{"formula": "BaAuGaH4", "sg": "P63mc", "xc": "HSE06", "theoretical band gap [eV]": 2.4}